[GGA-PBEsol] tetragonal AlSr4Zn [P4/mmm, #123]: lowest optical phonon at the zone centre (negative if imaginary) = 38.64 cm⁻¹, resistivity from phonons at 300 K (in the basal plane) = 34.84 μΩ cm, resistivity from phonons at 300 K (along c) = 38.84 μΩ cm, electron-phonon coupling constant λ = 0.281, electrons' mean free path at 300 K = 7.396 nm
[r²SCAN] orthorhombic Al2O5Zr [Cmcm, #63], +0.5% biaxial strain in the (001) plane: volume = 11 Å³/atom